Simulation summary

a shorted FeCAP made of (001)-oriented Pca21 Hf0.5Zr0.5O2 and (111)-oriented, titanium-terminated TiN electrodes (8 cation planes thick, ordered alloy, rock-salt TiN strained to fit the film, abrupt single-domain model, polarization counted from cubic fluorite, with 1/2 H added for each outermost cation at its top interface, polarized away from the top interface, at the interface that the polarization points toward) was studied in r2SCAN+rVV10 (remark: not checked against measurements; the film became distorted at an interface; the film reconstructed here), where its density of atomic contacts across the interface between film-side O and electrode-side Ti equals 22.7 per nm², its shortest contact distance between film O and electrode Ti atoms equals 2.09 angstrom, its mean interfacial bond length between film O and electrode Ti equals 2.18 angstrom, its density of atomic contacts across the interface between film-side Hf and electrode-side Ti equals 12.6 per nm², its shortest contact distance between film Hf and electrode Ti atoms equals 2.87 angstrom and its mean interfacial bond length between film Hf and electrode Ti equals 3.27 angstrom.